Simulation summary

1. B2 ScRu (110) (Pm-3m), 13.6 Å thin film: PBE specific surface energy 1.85 J/m2